Simulation summary

| compound | symmetry | functional | result |
|---|---|---|---|
| PdMnS₄ | Imma | r²SCAN shifted to the HSE06 gap | na(589 nm) 4.58; real part of the refractive index for E ∥ b at 589 nm 4.55; refractive index n in the crystallographic c direction at λ = 589 nm 4.55 |
| ordered W₀.₁₂₅Mo₀.₈₇₅ | R3̄m | r²SCAN | unscreened intraband plasma energy 7.68 eV; lowest plasmon energy ħω_pl 11.08 eV; total solar absorptance of an opaque surface 34 %; VLT (10 nm film) 14 %; spectral width of the hyperbolic regime 0.00 eV; mean interband ε″ (800–2500 nm) 19 |
| Pt₂LiK₂O₆ | C2/m | r²SCAN | E_coh (SOC) 4.01 eV per atom |
| CaSbS₂Br | C2/m | r²SCAN+rVV10 | hole effective mass along the b axis 1.7 m₀; valence-band hole effective mass at an angle of 5° to a 1.9 m₀; hole effective mass at 5° from the normal to the ab plane 5.4 m₀ |